First-principles data

crystal	space group	functional	average volume per atom [Å3/atom]
NaAsF6	#148	r2SCAN+rVV10	13
Zn5Se4S	#160	r2SCAN+rVV10	22